First-principles data

Task: estimate the HSE result for Ge on Zr's site in monoclinic ZrO2 in P21/c (charge +1, spin 1/2, about C1 symmetry, nucleus: Zr with 7 O at 2.02 to 2.29 Å, 2.14 Å from the atom with the most spin) (remark: the isotropic part lacks core polarization).
Answer: axial hyperfine parameter b of ⁹¹Zr (defined by A∥ = a + 2b) -0.55 MHz

Q: What does PBE0-D3(BJ)/SMD//B3LYP-D4 give for Ge–Ge bond cleavage in the SiGe cluster model Ge(SiH3)2(OH)-GeH3 by OH⁻ in aqueous solution (microsolvated by 3 extra waters, 1 mol/L etchant, associative route) (remark: this method missed its lab check; ωB97M-V's barriers for Ge and SiGe are far above those from measured etch rates)?
A: The largest free energy barrier at 25 °C measured from the reactants or any preceding minimum is 93.1 kJ/mol and the common logarithm of the transition-state theory (TST) rate per bond per second in 1 molar etchant at 25 °C is -3.5.

Q: What does r²SCAN give for C hopping between interstitial positions in dinickel silicide (Ni2Si) in Pnma (at the highest-energy transition state for diffusion along [010], C coordinated by 3 Si and 4 Ni)?
A: The Bader charge on C is -1.64 e and the carbon atomic volume V from Bader partitioning is 9.6 Å³.

Q: What does HSE06-D3(BJ)//r²SCAN+rVV10 give for the etch reaction LaF3(s) + HCl(g) → LaF2Cl(g) + HF(g) of bulk LaF3 in P-3c1 (remark: only r2SCAN+rVV10 has a lab check's verdict)?
A: The net reaction energy per atom removed is 4.34 eV.